Simulation summary

formula, symmetry, system, theory, result
GaSbSe₂Te, Pm, +3% [100] uniaxial strain, PBE+D3(BJ), volume 25.7 Å³ per atom
Pt4Au3, R3m, +3% uniaxial strain along [0001], PET-OMat-S (machine-learned potential), "energy relative to the unstrained cell 5.856 meV/atom; uniaxial stress, positive in tension 3.848 GPa"